Calculated properties

Crystal; Space group; Functional; Energy of formation [eV per atom]
hexagonal CuSn2Ti6; P-62m; r2SCAN meta-GGA; -0.25
rhombohedral GaInS2; R-3m; TM; -0.49
tetragonal CSi5Sn2; P-42m; SevenNet-0 (machine-learned potential); 0.27
tetragonal LaPd4Rh2; I4/mmm; DFT (PBEsol); -0.36